First-principles data

Formula & Space group & Method & Result \\
\hline
AgBr$_6$CrK & P312 & r²SCAN+U+rVV10 & mean net atomic charge of K from Bader analysis 0.85 e; mean net atomic charge of Ag from Bader analysis 0.67 e; mean net atomic charge of Cr from Bader analysis 1.51 e; mean net atomic charge of Br from Bader analysis -0.51 e \\
SrAg4F12 & Im-3m & r2SCAN meta-GGA & mean net atomic charge of Ag from Bader analysis 1.44 e; mean net atomic charge of Sr from Bader analysis 1.76 e; mean net atomic charge of F from Bader analysis -0.63 e \\
CsNa$_2$Te$_2$ & P2$_1$/m & r²SCAN+rVV10 & mean net atomic charge of Cs from Bader analysis 0.74 e; mean net atomic charge of Na from Bader analysis 0.82 e; mean net atomic charge of Te from Bader analysis -1.19 e \\
K$_4$Sb$_3$ & Cmcm & r²SCAN+rVV10 & mean net atomic charge of K from Bader analysis 0.75 e; mean net atomic charge of Sb from Bader analysis -1.00 e \\